Simulation summary

Mg2CdZnS4 (space group Pm) / PBEsol / mass per unit volume: 3.310 g/cc / mean NN distance: 2.394 Å / lattice parameter along the a axis: 6.475 Å / cell length b: 3.979 Å / cell parameter along the c axis: 6.907 Å / lattice parameter β (conventional cell): 90.04 deg
InGaN2 (space group P-4m2) / PBE / mass per unit volume: 6.397 g/cc / mean NN distance: 2.039 Å / mean bond length at the In site for 4-fold coordination: 2.163 Å / mean bond length at the Ga site for 4-fold coordination: 1.997 Å
Nb4As3N (space group C2) / r2SCAN / mass per unit volume: 7.894 g/cc / mean NN distance: 2.456 Å / lattice parameter along the a axis: 4.743 Å / cell length b: 11.45 Å / cell parameter along the c axis: 4.729 Å / lattice parameter β (conventional cell): 91.23 deg
monoclinic ordered Al1.5In0.5BPAs2 (space group C2) / PBE / mass per unit volume: 3.985 g/cc / mean NN distance: 2.293 Å / lattice parameter along the a axis: 5.363 Å / cell length b: 16.78 Å / cell parameter along the c axis: 5.362 Å / lattice parameter β (conventional cell): 90.03 deg
monoclinic In2Ga2N3As (space group Cm) / PBEsol / mass per unit volume: 6.359 g/cc / mean NN distance: 2.091 Å / lattice parameter along the a axis: 13.14 Å / cell length b: 3.426 Å / cell parameter along the c axis: 6.311 Å / lattice parameter β (conventional cell): 116.7 deg
monoclinic Rb2N2O3Se3 (space group Pm) / PBEsol / mass per unit volume: 3.148 g/cc / mean NN distance: 1.829 Å / lattice parameter along the a axis: 6.075 Å / cell length b: 6.486 Å / cell parameter along the c axis: 6.496 Å / lattice parameter β (conventional cell): 94.39 deg
monoclinic ordered Ga0.5Al0.5InO3 (space group Pm) / PBEsol / mass per unit volume: 6.125 g/cc / mean NN distance: 1.960 Å / lattice parameter along the a axis: 5.826 Å / cell length b: 3.227 Å / cell parameter along the c axis: 6.382 Å / lattice parameter β (conventional cell): 107.4 deg
orthorhombic ordered TlGaSe0.25S0.25Te1.5 (space group Amm2) / PBE / mass per unit volume: 6.596 g/cc / mean NN distance: 2.757 Å / lattice parameter along the a axis: 6.804 Å / cell length b: 11.95 Å / cell parameter along the c axis: 12.22 Å / mean bond length at the Se site for 2-fold coordination: 2.476 Å
tetragonal VO2 (space group I41/amd) / LDA / mass per unit volume: 4.464 g/cc / mean NN distance: 1.885 Å / mean bond length at the V site for 6-fold coordination: 1.892 Å [experimental value: VO2 (P21/c): density = 4.65 g/cm³]
tetragonal ordered Hf0.25Zr0.5Ti0.25O2 (space group P-42m) / PBE / mass per unit volume: 6.732 g/cc / mean NN distance: 2.005 Å / lattice parameter along the a axis: 5.101 Å / cell parameter along the c axis: 5.089 Å / mean bond length at the Zr site for 8-fold coordination: 2.230 Å / mean bond length at the Hf site for 8-fold coordination: 2.217 Å
triclinic ordered In0.5Ga0.5Al2ScO6 (space group P-1) / PBE / mass per unit volume: 4.432 g/cc / mean NN distance: 1.844 Å / lattice parameter along the a axis: 5.087 Å / cell length b: 5.095 Å / cell parameter along the c axis: 8.305 Å / mean bond length at the In site for 4-fold coordination: 2.153 Å
SiGe3O8 (space group P1) / PBEsol / mass per unit volume: 2.696 g/cc / lattice parameter along the a axis: 5.130 Å / cell length b: 7.266 Å / cell parameter along the c axis: 7.366 Å / mean bond length at the Si site for 4-fold coordination: 1.637 Å
triclinic ordered MgSn0.25Ge0.25Si0.5N2 (space group P1) / PBEsol / mass per unit volume: 4.049 g/cc / mean NN distance: 1.869 Å / lattice parameter along the a axis: 5.157 Å / cell length b: 5.474 Å / cell parameter along the c axis: 6.637 Å / mean bond length at the Ge site for 4-fold coordination: 1.860 Å
cubic ordered IrAl0.75Ga0.25 (space group Im-3m) / PBEsol / mass per unit volume: 14.16 g/cc / mean NN distance: 2.596 Å / lattice parameter along the a axis: 5.996 Å / mean bond length at the Ga site for 8-fold coordination: 2.596 Å / mean bond length at the Al site for 8-fold coordination: 2.596 Å
monoclinic ZnCuSi2O6 (space group Cm) / PBEsol / mass per unit volume: 4.792 g/cc / mean NN distance: 1.732 Å / lattice parameter along the a axis: 11.69 Å / cell length b: 2.760 Å / cell parameter along the c axis: 6.465 Å / lattice parameter β (conventional cell): 110.9 deg
orthorhombic EuAg4Au (space group Cmmm) / PBEsol / mass per unit volume: 10.66 g/cc / mean NN distance: 2.839 Å / lattice parameter along the a axis: 5.495 Å / cell length b: 9.652 Å / cell parameter along the c axis: 4.584 Å / mean bond length at the Au site for 6-fold coordination: 2.786 Å
monoclinic Hg4Zn2S3Te3 (space group Pm) / PBEsol / mass per unit volume: 7.109 g/cc / mean NN distance: 2.528 Å / lattice parameter along the a axis: 7.347 Å / cell length b: 4.258 Å / cell parameter along the c axis: 10.54 Å / lattice parameter β (conventional cell): 90.14 deg
Pd4TeSeS6 (space group P1) / PBEsol / mass per unit volume: 5.775 g/cc / mean NN distance: 2.244 Å / lattice parameter along the a axis: 5.568 Å / cell length b: 5.678 Å / cell parameter along the c axis: 7.504 Å / mean bond length at the Se site for 3-fold coordination: 2.373 Å
rhombohedral ordered Cd0.75Zn0.25Te0.75Se0.25 (space group R3m) / PBE / mass per unit volume: 5.467 g/cc / mean NN distance: 2.666 Å / lattice parameter along the a axis: 9.069 Å / cell parameter along the c axis: 11.06 Å / mean bond length at the Se site for 4-fold coordination: 2.679 Å / mean bond length at the Te site for 4-fold coordination: 2.808 Å
tetragonal Mg5ZnO6 (space group P-4m2) / PBE / mass per unit volume: 2.624 g/cc / mean NN distance: 1.988 Å / lattice parameter along the a axis: 5.640 Å / cell parameter along the c axis: 5.626 Å / mean bond length at the Mg site for 4-fold coordination: 1.989 Å / mean bond length at the Zn site for 4-fold coordination: 2.011 Å
monoclinic InGaAl4N6 (space group Cm) / r2SCAN / mass per unit volume: 4.593 g/cc / mean NN distance: 1.907 Å / lattice parameter along the a axis: 16.64 Å / cell length b: 3.180 Å / cell parameter along the c axis: 5.146 Å / lattice parameter β (conventional cell): 90.29 deg
Cd2SeS (space group P-4m2) / PBE / mass per unit volume: 4.992 g/cc / mean NN distance: 2.607 Å / mean bond length at the Se site for 4-fold coordination: 2.670 Å / mean bond length at the S site for 4-fold coordination: 2.587 Å
orthorhombic Ta2VNbO10 (space group Amm2) / PBE / mass per unit volume: 4.718 g/cc / mean NN distance: 1.822 Å / lattice parameter along the a axis: 7.063 Å / cell length b: 7.115 Å / cell parameter along the c axis: 9.324 Å / mean bond length at the Ta site for 5-fold coordination: 1.941 Å
AlIn3Sb4 (space group P-43m) / PBEsol / mass per unit volume: 5.371 g/cc / mean NN distance: 2.738 Å / lattice parameter along the a axis: 6.426 Å / mean bond length at the Sb site for 4-fold coordination: 2.784 Å